InGa2Al2As5 (I-4m2, #119), (100) facet, 8.1 Å slab | revPBE+D3(BJ) | electron affinity: 3.8 eV
NaBiAsBr (R3m, #160), 2D sheet, 1-layer slab | vdW-DF (remark: doubtful) | electron affinity: 3.4 eV